Within HSE06 hybrid DFT, Be2SSe in I-42d (-2% biaxial strain in the (100) plane) is found to have a calculated bandgap energy of 3.48 eV. Within r2SCAN+rVV10, C20H20F6O4PS12 in No. 2 (at 6 GPa) is found to have an electronic DOS in a window of about ±0.4 eV centered on the Fermi energy of 0.053 states/eV per atom. Within r2SCAN meta-GGA, AgCu4 in No. 84 is found to have an electronic DOS in a window of about ±0.4 eV centered on the Fermi energy of 0.272 states/eV per atom. AgPd2Zn in No. 225 (initially in the Fm-3m phase) was studied in r2SCAN meta-GGA, where its formation energy equals -0.33 eV atom⁻¹. MoTiS2Se2 in No. 187 was studied in optB88-vdW (remark: doubtful: it includes the strain energy of another functional's geometry), where its formation energy equals -1.05 eV atom⁻¹. Within PBE0, ordered Ba0.25Sr0.75ZrO3 in No. 111 (biaxial ε_∥ = +0.5%, (001) plane) is found to have a calculated direct band gap of 5.852 eV. ordered W0.5Mo0.5Pt in No. 65 was studied in rSCAN, where its cell volume per atom equals 15.3 Å³/atom. Within DFT (PBEsol), Ca2ScAgS4 in P2/m is found to have a harmonic mean of the directional hole effective masses of 0.526 m_e.